Calculated properties

Q: What does a mean-field microkinetic model on r2SCAN+rVV10//rev-vdW-DF2 (worse than guessing on published processes) give for thermal atomic layer deposition of Ni on Ni(111) from Ni(CO)4 and H2O2, with Ni(CO)4 dosed first (doses: 10 Pa for 2 s then 100 Pa for 10 s, with 5 s purges) (remark: this model missed its lab check; the model has no sink for the precursor's carbon, so any that stays limits growth; unlimited, CVD-like growth from an endless supply of gas)?
A: The net growth per cycle (GPC) of Ni at 100 °C is 2.1 atoms/nm².